At the DFT (PBE) level, PbGe (space group F-43m) (external pressure of 4.5 GPa) shows a volume of 30 Å³ per atom. According to DFT (PBEsol), InAl5N5Sb (space group P3m1) (-1% biaxial strain in the (0001) plane) has a volume of 13 Å³ per atom. At the vdW-DF-C09 level, ReSnS2Se2 (space group P3m1) shows a density of states within about 0.2 eV of the Fermi level of 0.526 states/eV per atom. At the TASK level, ordered Sn0.5Ge0.5C (space group Cm) (+1% (001) biaxial strain, out-of-plane dimension fixed) shows a hole mass (harmonic mean over directions) of 0.335 m_e.